DFT results

compound & space group & system & functional & remark & result \\
\hline
self-localized holes in the peroxide configuration (q = +2) in an amorphous In-Ga-O network with 1 In to every 5 Ga & - & localized within a few Å of an O site at the valence band maximum, originally coordinated by two Ga (1.82, 2.07 Å) and one In (2.08 Å), Fermi level at the CBM, referenced to the pristine film & DD-PBE0 & a learned potential made the glass; not checked against measurements, and a related check on crystals missed; one site in one model & formation energy (charge +2) 5.68 eV \\
Σ3 [1$\bar{1}$0] (441)/(225) asymmetric tilt boundary in CsCl-type NiAl & - & - & RPBE & not checked against measurements; a lower structure may exist; the cut leaves faces that lie above the crystal's plain ones & work of separation 3.00 J/m² \\
pair of neutral Ag and Ta atoms in vacuum & - & ΔE = E$_{pair}$ − ΣE_atom, lowest electronic state identified & scalar-relativistic PBE0 & not checked against measurements; lacks spin-orbit coupling, which matters here & interaction energy (1.8 Å apart) 6.114 eV; interaction energy (2 Å apart) 1.761 eV; interaction energy (2.2 Å apart) -0.262 eV; interaction energy (2.4 Å apart) -1.132 eV \\
AlMe2Cl adsorbed on hydroxylated monoclinic HfO2(001), with 7.6 bridging OH per nm² & - & coverage 0.95 per nm², intact & r2SCAN+rVV10 & not checked against measurements & adsorption energy (against half a free [AlMe2Cl]2 molecule) -1.56 eV \\
the aqueous equilibrium [Ce(NH3)(H2O)8]³⁺ ⇌ [Ce(NH3)(OH)(H2O)6]²⁺ + H2O + H⁺ & - & - & LC-ωPBE-D3(BJ)/SMD//B3LYP-D4 with no outer waters and a literature proton hydration energy & the same calculation in ωB97M-V/SMD missed its lab check; the method's mean absolute error on like measurements is 4.1 log units & pKa at 25 °C 8.5 \\
the gas-phase dissociation GaCl3(NH3) → GaCl2(NH3) + Cl & - & - & ωB97M-V//ωB97X-D3(BJ) & not checked against measurements & bond dissociation energy at 0 K 4.48 eV \\
w-aluminium nitride & - & P atom occupying a N lattice site (P$_{N}$), charge +3, spin 1/2, about C1 symmetry, nucleus: Al with 3 N at 1.83 to 1.85 Å and 1 P at 2.51 Å, 2.51 Å from the atom with the most spin & DFT-HSE06 & a lower, rearranged state exists; the isotropic part lacks core polarization & principal ²⁷Al hyperfine value (smallest in size) 10.7 MHz; principal ²⁷Al hyperfine value (middle in size) -11.1 MHz; principal ²⁷Al hyperfine value (largest in size) -11.6 MHz \\
amorphous SiO2 with 4.1 OH per nm² & - & reaction O-[C3H9Si]* + Hf(OtBu)4 → O-Hf(OtBu)3* + [C3H9Si]OtBu (Hf(OtBu)4 = tetrakis(tert-butoxo)hafnium) at a full inhibitor layer of (dimethylamino)trimethylsilane (bound by SiMe3(NMe2) + H* → SiC3H9* + C2H7N; 2.8 per nm²), less one molecule per cell,, 1.45 nm² cell, gas at 10 Pa & transition-state theory on optB88-vdW//r2SCAN+rVV10 & not checked against measurements; one patch of a glass that a learned potential made; the slab has a lower form; with estimated vibrations & log10 of the net rate per site in s⁻¹, ignoring competing reactions (150 °C) -27.3; log10 of the net rate per site in s⁻¹, ignoring competing reactions (250 °C) -23.3; log10 of the net rate per site in s⁻¹, ignoring competing reactions (350 °C) -20.6 \\
scandium trialuminide & Pm$\bar{3}$m & I bound to the Al vacancy, I coordinated by 4 Sc and 8 Al & PBEsol on rescaled r2SCAN geometries & not checked against measurements; the small cell strains the interstitial, raising its energy & binding energy of interstitial I to the vacancy (positive if they attract, without zero-point energy) 4.26 eV; binding energy of interstitial I to the vacancy (positive if they attract, with zero-point energy from r2SCAN) 4.26 eV \\
amorphous In-Zn-O with In:Zn = 1:2 & - & O atom (neighbours Zn at 1.93 Å (which has 4 O), Zn at 1.93 Å (3 O), Zn at 1.95 Å (4 O), Zn at 2.06 Å (4 O); 3.12 Å from the defect) at an O vacancy (charge +1; the missing O was bonded to 1 In and 2 Zn; nearest metals Zn at 1.9 Å, Zn at 1.9 Å, In at 2.1 Å, Zn at 3.3 Å and Zn at 3.4 Å) & HSE06 on r2SCAN geometries & a learned potential made the glass; this form is never the stable one in HSE06 & net s spin on the atom (in its PAW sphere) 0.004 electrons; net p spin on the atom (in its PAW sphere) 0.046 electrons \\
gaseous SbCl2(NHMe)⁻ & - & doublet, anion of: dichloro(methylamido)antimony & ωB97X-D3(BJ) & - & Hirshfeld spin population on the methylamido ligand 0.13 \\
CH$_3$C(C)CHC(CH$_2$)CH$_2$* → CH$_3$C(C)CC(CH$_2$)CH$_2$* + H* on Ru(10$\bar{1}$5) & - & - & harmonic transition-state theory on optB88-vdW//rev-vdW-DF2 & the same calculation in rev-vdW-DF2 missed its lab check on barriers & log10 of the forward rate constant in s⁻¹ (200 °C) 6.0; log10 of the forward rate constant in s⁻¹ (300 °C) 7.4; log10 of the forward rate constant in s⁻¹ (400 °C) 8.3; log10 of the backward rate constant in s⁻¹ (300 °C, per site at unit coverages) 7.1 \\
aqueous Ge–N bond cleavage by H$_2$O$_2$ (O–O bond intact) in the Ge(OH)$_3$-NH$_2$ cluster model of an oxidized germanium nitride surface & - & extra explicit waters: 3, etchant: 1 M, mechanism: associative & B3LYP-D4/C-PCM & this method missed its lab check & Gibbs energy rise at 25 °C (between the two points that set ωB97M-V's barrier) 40.8 kJ/mol \\
gas-phase reaction Cu(NEt2) → Cu(NHEt) + C2H4 & - & - & PBE0-D3(BJ) & not checked against measurements & activation enthalpy at 298 K (one step) 211.6 kJ/mol; activation entropy at 298 K and 1 bar (one step) 1 J/(mol K) \\
aqueous cleavage of the Si-O bond of Si(CH=CH2)(OH)2-OSiH3 (a cluster model of a low-k film or a silane's monolayer) by water (helped by H3PO4) & - & extra explicit waters: 3, etchant: 1 M, mechanism: associative & ωB97M-V/SMD//B3LYP-D4 & this method missed its lab check; the change with temperature is unreliable & Gibbs energy barrier at 80 °C (largest rise from the reactants or any minimum reached first) 103.8 kJ/mol; log10 of the Eyring rate per bond in s⁻¹ (80 °C, 1 mol/L of etchant) -2.5; Gibbs energy barrier at 160 °C (largest rise from the reactants or any minimum reached first) 123.4 kJ/mol; log10 of the Eyring rate per bond in s⁻¹ (160 °C, 1 mol/L of etchant) -1.9 \\
pair of neutral Ir and Bi atoms in vacuum & - & lowest-lying state found, unrestricted orbitals & scalar-relativistic r2SCAN & spin-contaminated, so the true ground state's may differ & net number of unpaired spins (0.5 Å apart) 0.00 \\
SiC & P63mc & Al on Si's site at the single Shockley stacking fault (4,2) on (0001), 6H polytype, Zhdanov numbers counted towards the Si face, charge -1 & PBEsol on r2SCAN geometries & not checked against measurements & segregation energy (on the site nearest the fault plane, negative if bound, from the side of the polar fault on which the guest's energy is lower) 0.006 eV; segregation energy (on the lowest site near the fault, negative if bound, from the side of the polar fault on which the guest's energy is lower) -0.042 eV \\
one chlorine atom introduced into the amorphous WN structure & - & averaged over the simulated samples & DFT-r2SCAN & not checked against measurements; a most stable site has a host atom moved to another place, and a lower one may have been missed; the glass itself settled at a site, which makes this unsure; leaves out a cell with no converged saddle; a learned potential made the glass & zero-point correction to the activation energy of diffusion 0.00 eV \\
amorphous oxide with a metal composition of In:Ga:Zn = 3:2:1 & - & O atom (bonded to 3 In and 1 Ga; 3.86 Å from the defect) at interstitial H (charge -1; as H on metal; nearest metals Zn at 1.8 Å, In at 1.9 Å, Ga at 2.9 Å, Zn at 3.1 Å and In at 3.1 Å) & DFT-r2SCAN & such values missed their lab check; a learned potential made the glass; usually not the lowest form at this charge & quadrupole coupling C_Q of ¹⁷O 2.88 MHz; field-gradient asymmetry η 0.08 \\
isolated Co atom on defective free-standing ML GaS (one V_S, upper face) & - & adatom site after deposition from below & r2SCAN+rVV10 & - & Bader charge of Co 0.61 e; Hirshfeld moment of Co 1.83 μB; net spin moment 1 μB; shortest Co-S distance 2.19 Å; shortest Co-Ga distance 2.32 Å \\
interstitially incorporated Cu in amorphous Cu$_{50}$Ta$_{50}$ & - & initial guess: largest voids, structure relaxed, mean across sites & PBEsol on r2SCAN geometries & not checked against measurements; a learned potential made the glass & solution energy (against bulk Cu) 0.53 eV; solution energy at the easiest hop's saddle (against bulk Cu) 1.46 eV \\
Nb & Im-3m & jump of one solute Al atom into a neighboring Nb vacancy, 2.86 Å jump with fractional vector 0.5, 0.5, 0.5 & DFT-PBEsol & not checked against measurements & energy barrier 0.78 eV \\
gas-phase oxidative addition Ru(PhEt) + CH3OH → RuH(CH3O)(PhEt) & - & PhEt: ethylbenzene & ωB97X-V & - & Hirshfeld charge on the Ru in the first reactant 0.20 e \\
hexagonal gallium mononitride & - & Ta atom occupying a Ga lattice site (Ta$_{Ga}$) & DFT-HSE06 & spin-orbit coupling matters here, and is left out; less sure for a partly filled d or f shell; the host's gap may be too narrow & transition level above valence band (+2/+1) 3.00 eV; transition level below conduction band (+2/+1) 0.21 eV \\